Calculated properties

RuPtNi2Ge2 in No. 99
functional: SCAN+rVV10
calculated band gap: 0.00 eV

Pb3TaZr2O9 in No. 164, cell parameters taken from Pb3TaTi2O9
functional: PBEsol
calculated band gap: 0.00 eV

Mg4BiSe2Cl in No. 139
functional: rSCAN
remark: doubtful: it includes the strain energy of another functional's geometry
formation energy per atom: -1.09 eV atom⁻¹

Hf3SSe3Te2 in No. 8, under uniaxial strain of -2.25% in the [010] direction
functional: r2SCAN+rVV10
unit-cell edge length a: 14.47 angstrom
unit-cell parameter b: 3.721 angstrom
c lattice constant: 9.300 angstrom
calculated density: 7.375 g/cm3
nearest-neighbor distance averaged over all atoms: 2.657 angstrom
shortest S–neighbor distance in the first coordination shell: 2.519 angstrom

MnNiF6 in No. 148
functional: HSE06
electron band mass: 2.26 m_e

SnAl2O4 in No. 63
functional: r2SCAN
hole effective mass (harmonic mean over directions): 0.635 m_e

Ga7P2As2Sb3 in R3m
functional: MACE-MPA-0 (machine-learned potential)
remark: without LO-TO splitting
ω_max(Γ): 332 cm^-1

vacancy-ordered double perovskite Cs2PtCl6 in No. 225, under uniaxial strain of -0.8% in the [110] direction
functional: PBEsol
remark: doubtful
hole effective mass (harmonic mean over directions): 3.247 m_e